First-principles data

PBE predicts that neutral Al on the P site (next to 1 Ga and 3 In) in In₄GaAlP₆ (Pm, No. 6) (24-atom cell) (remark: doubtful) has a net spin magnetic moment per cell of 0.220 μ_B and a maximum local spin moment of 0.022 μ_B.
SCAN gives neutral P on the Se site (4-fold site) in NaPSe₂ (C2/m, No. 12) (32-atom cell) a net spin magnetic moment per cell of 1 μ_B and a maximum local spin moment of 0.143 μ_B.
PBE+D3 predicts that Zn substituting for Al in Ga5AlP6 (P3m1) (1 in 4) (remark: doubtful: a missing or small moment may come from starting with too little spin, or none) has a net spin magnetic moment per cell of 0.000 μ_B and a maximum local spin moment of 0.000 μ_B.
LAK predicts that a neutral N interstitial in GeSi5N8 (I-4) (28-atom cell) has a net spin magnetic moment per cell of 1 μ_B and a maximum local spin moment of 0.380 μ_B.
PBE predicts that Sb replacing Zr (site 2 of 2) in CaCeZr₂O₇ (Imma, No. 74) (1 in 8) has a net spin magnetic moment per cell of 1 μ_B and a maximum local spin moment of 0.258 μ_B.
PBEsol predicts that the neutral Ge vacancy in ordered Si₀.₅Ge₀.₅ (R3̄m, No. 166) (64-atom cell) (remark: doubtful) has a net spin magnetic moment per cell of 0.250 μ_B and a maximum local spin moment of 0.036 μ_B.
PBEsol gives Ge replacing P in VPO₅ (C2/m, No. 12) (1 in 4) (remark: doubtful: the moment doesn't fit the electron count, so bands are partly filled on this k-mesh) a net spin magnetic moment per cell of 0.536 μ_B and a maximum local spin moment of 0.061 μ_B.
PBEsol predicts that the neutral Ga vacancy (next to 4 N) in Ga₂NP (P3m1, No. 156) (32-atom cell) (remark: doubtful: the moment doesn't fit the electron count, so bands are partly filled on this k-mesh) has a net spin magnetic moment per cell of 1.493 μ_B and a maximum local spin moment of 0.231 μ_B.
PBEsol predicts that neutral Ta on the Ga site in langasite-type Sr₃Ga₃Si₂TaO₁₄ (46-atom cell) (remark: doubtful: the moment doesn't fit the electron count, so bands are partly filled on this k-mesh) has a net spin magnetic moment per cell of 0.993 μ_B and a maximum local spin moment of 0.279 μ_B.
PBE gives the neutral Al vacancy (site 2 of 3) in ordered Ga₀.₅Al₀.₅As (P3m1, No. 156) (48-atom cell) (remark: doubtful: the moment doesn't fit the electron count, so bands are partly filled on this k-mesh) a net spin magnetic moment per cell of 0.807 μ_B and a maximum local spin moment of 0.132 μ_B.
PBE predicts that a neutral Sn vacancy (site 2 of 2) in Sn3Si4Ge7 (I-4m2) (28-atom cell) (remark: doubtful) has a net spin magnetic moment per cell of 0.278 μ_B and a maximum local spin moment of 0.019 μ_B.
vdW-DF-C09 gives Sn substituting for P (site 4 of 6) in In3GaAl2P6 (P3m1) (4.17% Sn) (remark: doubtful: the moment doesn't fit the electron count, so bands are partly filled on this k-mesh) a net spin magnetic moment per cell of 0.555 μ_B and a maximum local spin moment of 0.193 μ_B.
PBE predicts that I replacing S in antifluorite Rb₂S (Fm3̄m, No. 225) (25% I) (remark: doubtful) has a net spin magnetic moment per cell of 0.481 μ_B and a maximum local spin moment of 0.013 μ_B.
PBE gives the neutral Sb vacancy in ordered GaAs₀.₇₅Sb₀.₂₅ (R3m, No. 160) (32-atom cell) (remark: doubtful) a net spin magnetic moment per cell of 0.472 μ_B and a maximum local spin moment of 0.050 μ_B.
PBE predicts that a neutral Te vacancy in a sheet of Sc2SeTe2 (35-atom cell) (remark: doubtful) has a net spin magnetic moment per cell of 0.498 μ_B and a maximum local spin moment of 0.051 μ_B.
PBEsol gives the neutral Al vacancy (site 3 of 3) in TiAl₃O₆ (R3, No. 146) (40-atom cell) a net spin magnetic moment per cell of 1 μ_B and a maximum local spin moment of 0.327 μ_B.